Calculated properties

With r2SCAN meta-GGA, we obtain for an Al atom inserted into amorphous HfAl<sub>2</sub>O<sub>5</sub> (charge +3, mean over cells) (remark: a learned potential made the glass) an atoms-in-molecules charge of Al in the pre-migration state of 2.58 e, a total magnetisation at the starting point of the migration path of 0.0 Bohr magnetons, a distance from Al to its nearest atom at the start of migration of 1.76 Å and an E<sub>strain</sub> of the glass (initial state of migration) of 5.81 eV.
With r²SCAN+rVV10, we obtain for (CH3)3SiCl* on an otherwise adsorbate-free Ni(100) facet (coverage 1.04 per nm², intact) (remark: this method missed its lab check; at best metastable, as a reacted form is lower in r2SCAN+rVV10) an adsorption energy E<sub>ads</sub> (negative = exothermic) of -0.89 eV.
Calculations on N-for-Si substitution near the SiO<sub>2</sub>/Si(001) interface (1.4 Å into the Si from interface 2, at a site bonded to 4 Si) with HSE06 hybrid DFT (remark: one site in one model; this method missed its lab check) yield a thermodynamic charge-state transition energy (+1/0) from the top of the silicon valence band of 0.17 eV, a trap depth below the Si conduction band, +1/0 transition of 0.96 eV, a Fermi level above the amorphous SiO<sub>2</sub> VBM at which charge states +1 and 0 have equal formation energy of 4.03 eV, an E<sub>c</sub> − E(+1/0), amorphous SiO<sub>2</sub> of 3.44 eV, a thermodynamic charge-state transition energy (0/-1) from the top of the silicon valence band of 0.93 eV and a trap depth below the Si conduction band, 0/-1 transition of 0.20 eV.
With HSE06 on r²SCAN geometries, we obtain for a Zn atom (bonded to 5 O; 2.45 Å from the defect) at two interstitial H from a split H2 (charge 0; as one H on metal and a hydroxyl; the metals nearest to either H are Zn at 1.6 Å, Zn at 1.7 Å, Zn at 2.5 Å, Zn at 2.5 Å and In at 2.7 Å) in amorphous indium-zinc oxide (1:3 In:Zn) (remark: such values missed their lab check; a learned potential made the glass; includes a lasting rearrangement of the glass) a C_Q (e²qQ/h) of ⁶⁷Zn of 13.0 MHz.
Calculations on aqueous [NbO(C2H3O2)(OH)2(H2O)2] (octahedral, singlet, ligand bound by 1 carboxyl O; ligand, in any protonation state: acetate) with ωB97M-V/SMD//B3LYP-D4 with 12 explicit outer waters yield a total IAO charge of the explicit outer hydration shell of 0.07 e.
Calculations on the band of the symmetric Si-C stretch of CH3 bonded to Si (one mode per cell) at the reacting site after the step O-H* + SiMe3(NMe2) → O-SiMe3* + HNMe2 on (101)-oriented α-cristobalite SiO<sub>2</sub> with 2.4 O–TMS and 2.4 OH surface groups per 100 Å² (1.6 nm² cell) with r²SCAN+rVV10 (remark: not checked against measurements; one of several forms of this termination; the product may have lower forms; less sure, as it couples to atoms that were held) yield an infrared band strength per cell for out-of-plane polarisation of 5.3 km/mol.
Calculations on the ligand transfer F* + SOCl2 → Cl* + SOFCl, which hands Cl to a top Al atom (originally bonded to 6 F) on α-AlF3(01-12) at its sixfold site (1.92 nm² cell) with r²SCAN+rVV10 (remark: the saddle may be that of another motion) yield a ΔZPE of activation from the adsorbed state of -0.02 eV and a zero-point energy correction to the transition-state energy, relative to the separated reactants of 0.03 eV.
Calculations on P on Ge's site next to P on Si's site in zinc-blende SiGe (F-43m) (an ordered alloy, charge +1, spin 1/2, about C3v symmetry, nucleus: Ge with 4 Si at 2.40 Å, 5.98 Å from the atom with the most spin, mean of 3 alike) with PBEsol on HSE06 geometries yield a local spin population from Voronoi analysis of 0.013 electrons.
With HSE06 on r²SCAN geometries, we obtain for interstitial Ge at the 90° Shockley partial in germanium (Ge) (No. 227) (Burgers vector 1/6⟨112⟩, line along ⟨110⟩, glide plane (111), core structure: glide set, with the single-period reconstruction, one defect per 16.1 Å of line) (remark: the same calculation in r2SCAN missed its lab check in Si; may include the metastable core's own relaxation; an electronic state is unsure) a defect–dislocation binding energy for q = 0, positive for attraction of 2.26 eV.
With HSE06 hybrid DFT, we obtain for Pd on Zn's site in zinc-blende ZnSe (F-43m) a 0–0 transition energy for hole capture starting from charge state -1 of 1.29 eV, a lattice reorganization energy λ (h⁺ capture, initial q = -1) of 0.26 eV, an average phonon energy ⟨ħω⟩ for hole trapping at a defect of charge -1 of 20 meV, a Huang–Rhys factor (lower bound) for hole capture in the -1 charge state of 13.0, a classical hole capture barrier (q = -1) of 1.02 eV and an E<sub>em</sub> (radiative h⁺ capture, initial charge -1) of 1.03 eV.
Calculations on a pair made of F incorporated on the O sublattice and Ca incorporated on the Ga sublattice (F<sub>O</sub>–Ca<sub>Ga</sub>) in monoclinic gallium sesquioxide (in its lowest form at each charge) with DD-r²SCAN (remark: the supercell may bias an open shell's anisotropy; not checked against measurements) yield a lowest eigenvalue of the elastic dipole tensor in charge state +1, with the Fermi level at the VBM (positive for lattice expansion) of 13.9 eV, a middle eigenvalue of the elastic dipole tensor, charge state +1, E<sub>F</sub> at the valence band maximum (positive for lattice expansion) of 17.9 eV and a largest eigenvalue of the defect force-dipole tensor at charge +1, with the Fermi level at the valence band edge (positive when the defect expands the lattice) of 19.0 eV.
With rev-vdW-DF2, we obtain for the band of the scissor of CH2 bonded to C and three Ru (2 modes per cell) at the reacting site after the step ZnEt* → Zn* + Et* (earlier: ZnEt2 dissociates at its bond to Et) on clean (0001) surface of ruthenium (1.0 nm² cell) (remark: not checked against measurements; the product may have lower forms) an infrared band strength per cell for out-of-plane polarisation of 0.0 km/mol.
With DLPNO-CCSD(T)/CBS//B3LYP-D4 plus ωB97M-V/SMD solvation, we obtain for the aqueous cleavage of the Si-P bond of SiH2(OH)-PH2 (a cluster model of phosphorus-doped silicon) by HF with H3O⁺ (3 further explicit waters, etchant at 1 mol/L, its parts already together, an alternative to the lowest path found, direct path with no adduct) (remark: this method missed its lab check; rough, as a constrained structure stands in for a saddle) a Gibbs energy of activation at 25 °C taken as the largest increase from the reactants or any preceding minimum of 78.6 kJ mol⁻¹.
Calculations on an O atom (neighbours Ga at 1.87 Å (which has 4 O), Ga at 1.88 Å (2 O), Zn at 1.98 Å (4 O); 2.81 Å from the defect) at an O vacancy with one H 2.8 Å away (charge 0; as H on metal; the missing O was bonded to 2 In and 1 Ga; the metals nearest to the vacant site are Ga at 1.8 Å, Ga at 2.3 Å, In at 2.4 Å, Zn at 2.5 Å and In at 2.9 Å) in amorphous phase of In-Ga-Zn-O with 4:2:3 cation stoichiometry with HSE06 on r²SCAN geometries (remark: not checked against measurements; a learned potential made the glass; it may ionize in a larger cell; this form is never the stable one in HSE06) yield a ¹⁷O isotropic hfcc of -55.6 MHz, an oxygen-17 principal hyperfine parameter A of smallest magnitude of -46.4 MHz, a ¹⁷O hyperfine coupling A<sub>yy</sub> (intermediate-magnitude principal value) of -47.0 MHz and a ¹⁷O hyperfine coupling A<sub>zz</sub> (largest-magnitude principal value) of -73.4 MHz.
With transition-state theory on RPBE//r²SCAN+rVV10, we obtain for the etch step (*N)SiF3 + HF(g) + H2O(g) → *NH + H2O(g) + SiF4(g) (HF breaking the last Si-N back bond, with H2O as the proton's relay; once the site has reacted with 2 HF) on a-Si<sub>3</sub>N<sub>4</sub> with 4.3 NH<sub>2</sub>/nm² and 4.3 NH/nm² (at the Si that starts bonded to F at 1.58, F at 1.58, F at 1.58 and N at 1.67 Å, whose 1.67 Å bond breaks, 1.16 nm² cell) (remark: r2SCAN+rVV10 missed its lab check on barriers; a proton is already shared or passed in the adsorbed state; its edge-sharing tetrahedra may be unusually reactive; one patch of a glass that a learned potential made; one site of one small amorphous model; the surface is metastable, as it has a lower form) a log₁₀ of the surface reaction rate constant k (s⁻¹) from the adsorbed state at 25 °C of -16.8, a log₁₀ of the surface reaction rate constant k (s⁻¹) from the adsorbed state at 250 °C of -4.7 and a log₁₀ of the surface reaction rate constant k (s⁻¹) from the adsorbed state at 600 °C of 1.8.
Calculations on Ti on Hf's site in HfO2 (Pca21) (charge -1, spin 1/2, about C1 symmetry, nucleus: O with 2 Hf at 2.01 to 2.10 Å and 1 Ti at 2.11 Å, 2.11 Å from the atom with the most spin) with PBEsol on HSE06 geometries (remark: the electron may be partly the host's own) yield an a<sub>iso</sub>(¹⁷O) of 3.96 MHz, a ¹⁷O anisotropic HFCC A<sub>aniso</sub> (A∥ = A<sub>iso</sub> + 2A_aniso) of -1.24 MHz, a ¹⁷O quadrupolar coupling constant C<sub>Q</sub> of 1.55 MHz and a local spin population from Voronoi analysis of 0.011 electrons.
With ωB97M-V/C-PCM//B3LYP-D4, we obtain for Zn–Se bond cleavage in Zn(OH)(H<sub>2</sub>O)<sub>2</sub>-SeH (a cluster model of ZnSe) by HF in aqueous solution (3 further explicit waters, etchant at 1 mol/L, a path on which the metal first binds the new group) (remark: this method missed its lab check; the metal has fewer neighbors than in many solids, so may react far more easily than its film; the metal may hold too few waters; ωB97M-V's barriers on metals are below measured ones) a Gibbs energy of activation at 25 °C taken as the largest increase from the reactants or any preceding minimum of 63.6 kJ mol⁻¹ and a log10 of the reaction rate per bond in 1/s from the Eyring equation at 25 °C with 1 M etchant of 1.7.
Calculations on Ga replacing Al near the interface between an Al<sub>2</sub>O<sub>3</sub> overlayer and Al<sub>0.25</sub>Ga<sub>0.75</sub>N(0001) (0.9 Å into the amorphous Al2O3 from interface 2, the N face, (000-1), of Al0.25Ga0.75N against Al2O3, at a site bonded to 1 N + 3 O) with HSE06 hybrid DFT (remark: one site in one model) yield a spin-only total magnetic moment of the supercell, charge state 0 of 0.00 Bohr magnetons, a shortest interatomic distance from the Ga atom to a bonded neighbour, O, charge state 0 of 1.781 Å and an IAO-based partial atomic charge on Ga at total charge 0 of 1.10 e.
Calculations on an O atom (bonded to 1 Ga and 3 Zn; 3.96 Å from the defect) at an O vacancy (charge +2; the missing O was bonded to 1 In, 1 Ga and 2 Zn; nearest metals Ga at 2.2 Å, Zn at 2.2 Å, Zn at 2.3 Å, In at 2.5 Å and Zn at 2.9 Å) in amorphous phase of In-Ga-Zn-O with 1:3:6 cation stoichiometry with HSE06 on r²SCAN geometries (remark: such values missed their lab check; a learned potential made the glass) yield a ¹⁷O C_Q of 3.35 MHz.
Calculations on an ordered monolayer of C6H6O (R-OH → RO* + H*, R = phenyl, H* on a surface anion) on wurtzite ZnO, clean (10-10) surface (3.98 molecules per nm², 2 per cell) with rev-vdW-DF2 (remark: this kind of calculation missed its lab check; such changes were mostly too negative) yield a work function shift relative to the uncoated surface, from the vacuum potential step in the absence of band bending of -0.12 eV.
With G0W0 from r²SCAN + r²SCAN relaxation energies, we obtain for Sb incorporated on the Zn sublattice (Sb<sub>Zn</sub>) in ordered ZnSe<sub>0.25</sub>S<sub>0.75</sub> (No. 215) (an ordered alloy) (remark: the host's gap may be too narrow; not converged with the cell's size; not checked against measurements) a (+2/+1) thermodynamic transition level above the valence band edge of 0.52 eV, a (+1/0) thermodynamic transition level above the valence band edge of 2.37 eV and a (0/−1) thermodynamic transition level above the valence band edge of 2.90 eV.
With HSE06-D3(BJ) on r²SCAN+rVV10 geometries, we obtain for one P atom on isolated single-layer h-BN with a tetravacancy (N + 3 nearest neighbours) whose 6 rim atoms are O-substituted (remark: r2SCAN+rVV10 missed the one such barrier measured; the atom probably desorbs more easily than it passes; assumes that the spin changes freely; partly strain, at r2SCAN+rVV10's lattice constant) a through-sheet diffusion barrier measured from the landing position of 1.98 eV.
Calculations on a surface Ta atom (bonded to 5 N, and to Cl of the adsorbate; 0.5 Å below the adsorbate-free surface's top heavy atom; one of 2 alike) beside reacted SOCl2 (split into OS (on Ta) and 2 × Cl (on Ta)) on bare cubic TaN(100), distorted (coverage 0.65 per nm²) with PBEsol ΔSCF on r²SCAN+rVV10 geometries (remark: its lab check passed, but had no case like this; the thin slab distorts; the surface is metastable, as it has a lower form; the slab is probably too thin, so it may be 0.4 eV off; other products may be lower) yield a Ta 4f7/2 binding energy shift relative to the substrate peak of 0.01 eV.
With HSE06 on r²SCAN geometries, we obtain for an O atom (bonded to 4 In; 3.37 Å from the defect) at an O vacancy holding one H (charge -1; as H on metal; the missing O was bonded to 2 Ga; nearest metals Ga at 1.4 Å, Ga at 1.7 Å, Ga at 2.6 Å, In at 2.9 Å and In at 3.5 Å) in amorphous indium-gallium oxide (1:2 In:Ga) (remark: such values missed their lab check; a learned potential made the glass; metals trap two of the electrons, and in HSE06 such forms are almost never as stable as charge +1) a ¹⁷O C_Q of -3.19 MHz.